DFT results

Calculations on monoclinic HfLaO5Sb [P2_1/c, #14] with r2SCAN+rVV10 yield a formation energy per atom of -3.0 eV atom⁻¹.

Calculations on tetragonal Al2MnPd [I4/mmm, #139] with r2SCAN yield a volumetric mass density of 6.32 g/cc, an energy relative to the most stable decomposition products of 84 meV per atom, a cohesive energy of 4.17 eV atom⁻¹ and a DOS at the Fermi level of 0.49 per eV per atom.

Calculations on trigonal CuGaSi2 [P-3m1, #164] with r2SCAN yield a net magnetization of 0.0 μB per atom.

Calculations on CuCoCr2Te6 [I41/amd] with r2SCAN+rVV10 yield a mean atomic volume of 24 Å³/atom.

With r2SCAN, we obtain for orthorhombic Ga3Mg4Mn3 [Cmmm, #65] a net magnetization of 0.0 μB per atom.

Calculations on V6OsSi [Pm-3] with r2SCAN yield a formation energy per atom of -0.4 eV atom⁻¹.

With r2SCAN, we obtain for tetragonal Al5Mn8V11 [P4/nmm, #129] a mean atomic volume of 14 Å³/atom.

Calculations on Mg5VO6 [R-3m] with r2SCAN yield a spin-phonon shift at the Brillouin zone centre of 31 cm-1 and a lowest q = 0 optical vibrational frequency among the two magnetically ordered states of 107 cm-1.

With r2SCANh, we obtain for MgBeS2 [P3m1] a calculated min. direct gap of 4.53 eV, a volumetric mass density of 2.41 g/cc and an energy relative to the most stable decomposition products of 175 meV per atom.

With r2SCAN, we obtain for GaRuO4 [I41md] a mean atomic volume of 10 Å³/atom.

Calculations on rhombohedral As2SeSn4 [R3m, #160] with r2SCAN+rVV10 yield a mean atomic volume of 26 Å³/atom.

Calculations on orthorhombic CoMgP4W2 [Pnnm, #58] with r2SCAN+rVV10 yield a highest magnetic moment on any atom of 1.81 Bohr magnetons, a μ_0M of 0.00 T, a magnitude of the spin polarization at the Fermi level of 0.00 % and a min(E_non-FM) − E_FM of -107 meV per magnetic atom.